Simulation summary

BiSbTe3 in #10, I at the Te position (I_Te), ordered alloy, Wyckoff 2n, coordinated by 1 Sb and 2 Bi at an average distance of 3.04 Å by r²SCAN+rVV10 -> Bader charge of the I atom in charge state +1 -0.41 e